Simulation summary

[r2SCAN+rVV10] BaLu2Hf4S12 in C2/m: density = 5.51 g/cm³, energy above competing phases = 18 meV/atom, cohesive energy = 5.98 eV/atom
[r²SCAN] antifluorite K2O in Fm-3m: density = 2.43 g/cm³, energy above competing phases = -194 meV/atom, cohesive energy = 2.68 eV/atom; vs experiment: density 2.32 g/cm³ (cubic, 298 K), cohesive energy 189.2 kcal/mol, or 2.735 eV per atom (antifluorite)
[r²SCAN] Li₅Ti₁₀B₂₄ in P6/mmm, hexagonal: density = 3.32 g/cm³, energy above competing phases = 14 meV/atom, cohesive energy = 6.11 eV/atom, states at Fermi level = 0.13 per eV per atom
[r²SCAN] Zn₃Re₄Si₅O₆N₁₀ in Cm, monoclinic, ISPIN = 1: density = 7.94 g/cm³, cohesive energy = 5.54 eV/atom
[r²SCAN] HgMo₃Te₃ in P6₃/m, hexagonal: density = 7.32 g/cm³, energy above competing phases = 19 meV/atom, cohesive energy = 3.66 eV/atom, states at Fermi level = 0.56 per eV per atom
[r²SCAN] RuIn₃ in P4₂/mnm, tetragonal: density = 8.22 g/cm³, cohesive energy = 3.62 eV/atom
[r2SCAN+rVV10] Sb₈Te in P3̄m1, trigonal: density = 6.79 g/cm³, energy above competing phases = 53 meV/atom, cohesive energy = 2.73 eV/atom, states at Fermi level = 0.44 per eV per atom
[r²SCAN] γ′-Co₃Al: density = 7.35 g/cm³, energy above competing phases = 102 meV/atom, cohesive energy = 4.59 eV/atom, states at Fermi level = 0.55 per eV per atom
[r²SCAN] RbHf₃TiN₅ in P2₁/m, monoclinic: density = 9.54 g/cm³, energy above competing phases = 43 meV/atom, cohesive energy = 6.51 eV/atom
[r²SCAN] TiMoGa₂Ge₂ in F222, orthorhombic: density = 7.68 g/cm³, energy above competing phases = 51 meV/atom, cohesive energy = 4.24 eV/atom, states at Fermi level = 0.38 per eV per atom
[r2SCAN+rVV10] Rb₂Au in P3̄m1, trigonal: density = 3.64 g/cm³, energy above competing phases = 79 meV/atom, cohesive energy = 1.93 eV/atom, states at Fermi level = 0.63 per eV per atom
[r²SCAN] BaMg2Bi2 in P-3m1: density = 5.85 g/cm³, energy above competing phases = -101 meV/atom, cohesive energy = 2.80 eV/atom; vs experiment: density 5.95 g/cm³ (Al2CaSi2 type, X-ray density)